Task: estimate the LAK on r2SCAN geometries result for a Ga atom (bonded to 4 O at 1.83 to 1.88 Å) in melt-quenched amorphous InGaZnO4 (quench rate 270 K/ps) (quenched sample no. 4, free of defects) (remark: such values missed their lab check; a learned potential made the glass).
Answer: gallium-71 quadrupolar coupling C_Q -17.7 MHz

Task: estimate the LAK on r2SCAN geometries result for an O atom (bonded to 2 Ga and 1 Zn; 3.69 Å from the defect) at interstitial H (charge -1; as H on metal; nearest metals Zn at 1.6 Å, Ga at 2.2 Å, Ga at 2.4 Å, Ga at 2.9 Å and Ga at 3.0 Å) in amorphous ternary oxide containing gallium and zinc in a mole ratio of 1 to 1 (remark: such values missed their lab check; a learned potential made the glass; usually not the lowest form at this charge).
Answer: C_Q (e²qQ/h) of ¹⁷O 4.70 MHz

Task: estimate the r2SCAN result for cubic wolfram (W) [Im-3m, no. 229] (stretched along [111] with all other stress components relaxed to a constant 4 GPa hydrostatic pressure, stress and strain in excess of their hydrostatic values).
Answer: lateral strain ε_lat parallel to [1-10] at 15% axial extension -3.9 %, lateral strain ε_lat parallel to [1-10] at 17.5% axial extension -4.4 %, lateral strain ε_lat parallel to [1-10] at 20% axial extension -4.9 %, lateral strain ε_lat parallel to [1-10] at 22.5% axial extension -5.4 %, lateral strain ε_lat parallel to [1-10] at 25% axial extension -5.9 % and lateral strain ε_lat parallel to [1-10] at 27.5% axial extension -6.5 %

Q: What does LDA give for the polar Pca2₁ phase of HfO2 with 9.38 cat.% Ba and compensating vacancies on 4.69% of O sites (at zero stress, single quasirandom Hf29Ba3O61 supercell without domain walls, tensor axes: 1 long axis, 3 along P (P = 0 in fluorite)) (remark: not checked against measurements; a more distorted form of the stress-free polar phase is lower)?
A: The C44 is 81 GPa, the C55 is 79 GPa and the C66 is 105 GPa.

Task: estimate the ωB97M-V//ωB97X-D3(BJ) result for the gas-phase dissociative electron attachment e⁻ + CF2 → CF + F⁻ (remark: not checked against measurements).
Answer: thermodynamic threshold energy at 0 K 2.04 eV

Q: What does DD-PBE0 on HSE06 geometries give for interstitial W in monoclinic HfO2 [P21/c] (charge +1, spin 1/2, about C1 symmetry, nucleus: Hf with 7 O at 2.10 to 2.26 Å and 1 W at 2.84 Å, 2.84 Å from the atom with the most spin)?
A: The spin density integrated over the atom's Voronoi cell is 0.011 electrons.

Q: What does PBEsol on r2SCAN+rVV10 geometries give for a freestanding (110)-oriented monoclinic ZrO2 (P21/c) thin film with a thickness of 16 cation layers (without adsorbed species) (remark: not checked against measurements)?
A: The E_surf (mean of both faces) is 1.37 J m⁻², the energy with respect to the bulk monoclinic (P21/c) phase is 206.5 meV per cation and the absolute difference in E_vac between the top and bottom surfaces is 0.00 eV.

Q: What does r2SCAN-D4//ωB97X-D3(BJ) give for the gas-phase dissociative electron attachment e⁻ + tBuCl → tBu⁻ + Cl (parent molecule: tert-butyl chloride) (remark: not checked against measurements)?
A: The thermodynamic threshold energy at 0 K is 3.61 eV.